GGA-PBEsol gives TaNbN (Cm, no. 8) ((001) in-plane biaxial strain of +3%) a D(E) averaged from about 0.2 eV below to about 0.2 eV above EF of 0.384 states/eV per atom, a strain energy Es of 32.32 meV/atom and a mean biaxial stress (tension positive) of 13.21 GPa. PBE+D3(BJ) gives tantalum diselenide (TaSe2) (P63/mmc, no. 194) ((0001) in-plane biaxial strain of +0.75%) a D(E) averaged from about 0.2 eV below to about 0.2 eV above EF of 0.817 states/eV per atom. GGA-PBEsol predicts that Na6CTe (R-3m) has a D(E) averaged from about 0.2 eV below to about 0.2 eV above EF of 0.408 states/eV per atom. GGA-PBEsol predicts that In2CoNiBi2 (R3m) (+2.25% uniaxial strain along [0001]) has a D(E) averaged from about 0.2 eV below to about 0.2 eV above EF of 0.706 states/eV per atom, a strain energy Es of 1.190 meV/atom and a σ_uniaxial (tensile > 0) of 0.734 GPa. LAK predicts that TiVGe2 (R-3m, no. 166) has a D(E) averaged from about 0.2 eV below to about 0.2 eV above EF of 0.769 states/eV per atom and a Fermi-surface average of vF of 2.634 10⁵ m/s. PW91 gives ZrWMo (Imma) a D(E) averaged from about 0.2 eV below to about 0.2 eV above EF of 0.517 states/eV per atom. GGA-PBE predicts that PbZnTe2 (R-3m, no. 166) has a D(E) averaged from about 0.2 eV below to about 0.2 eV above EF of 0.175 states/eV per atom and a Fermi-surface average of vF of 5.475 10⁵ m/s. TPSS gives NbSi (Cmmm) a D(E) averaged from about 0.2 eV below to about 0.2 eV above EF of 0.514 states/eV per atom and a Fermi-surface average of vF of 7.253 10⁵ m/s.